DFT results

We ran rVV10 on bromine replacing oxygen in HHgOF [P212121] (1 in every 8 substituted) and found that its substitution energy is 1.31 eV.
We ran r2SCAN+SOC on sodium replacing copper in CaCuO2 [P4/mmm] (1 in every 8 substituted) and found that its substitution energy is -0.66 eV.
When iridium replacing silicon in B20 nickel monosilicide [P213] (1 in every 16 substituted) is calculated with DFT (r2SCAN), the substitution energy is -1.54 eV.
We ran DFT (r2SCAN) on chromium replacing zinc in zinc tantalate [P42/mnm] (1 in every 4 substituted) and found that its substitution energy is -0.46 eV.
When titanium replacing hafnium in Hf2Ga2Al [P4/mbm] (1 in every 16 substituted) is calculated with DFT-PBEsol, the substitution energy is 0.25 eV.
When arsenic replacing tellurium (site 4 of 5) in Ge6STe5 [P1] (1 in every 10 substituted) is calculated with DFT (r2SCAN), the substitution energy is 0.53 eV.
When hafnium replacing scandium in ScAu2AgGa2 [P-3m1] (1 in every 6 substituted) is calculated with r2SCAN+SOC (remark: doubtful: it includes the strain energy of another functional's geometry), the substitution energy is 0.92 eV.
When iron replacing titanium in monoclinic barium orthotitanate (1 in every 4 substituted) is calculated with DFT-PBEsol, the substitution energy is 6.00 eV.
When Co substituting for Cu (next to 8 Al and 2 Ru) in RuIrCu2Al8 [P422] (1 in 8) is calculated with AM05 (remark: doubtful: it includes the strain energy of another functional's geometry), the substitution energy is -0.58 eV.
We ran r2SCAN+SOC on Pt substituting for Pd in Y3PdAg2 [P-3m1] (1 in 6) and found that its substitution energy is -0.91 eV.
We ran DFT-PBEsol on gallium replacing tin in SnSi7 [I-42m] (1 in every 4 substituted) and found that its substitution energy is 0.16 eV.
When hafnium replacing tungsten (site 2 of 7) in W13Cr3 [Amm2] (1 in every 26 substituted) is calculated with DFT-PBEsol, the substitution energy is -0.04 eV.
We ran PET-OMat-S (machine-learned potential) on gold replacing copper in YCu2Zn3 [P6/mmm] (1 in every 12 substituted) and found that its substitution energy is -0.53 eV.
We ran r2SCAN+SOC on gold replacing silver in Ca2Ni3AgSb4 [P-4m2] (1 in every 4 substituted) (remark: doubtful: it includes the strain energy of another functional's geometry) and found that its substitution energy is -0.28 eV.
When zirconium replacing yttrium in Y2Co3Ge [R-3m] (1 in every 8 substituted) is calculated with MACE-MPA-0 (machine-learned potential), the substitution energy is -0.11 eV.
When antimony replacing arsenic (4-fold site) in Ca2TiRh4As3 [P-4m2] (1 in every 9 substituted) is calculated with DFT (r2SCAN), the substitution energy is 0.39 eV.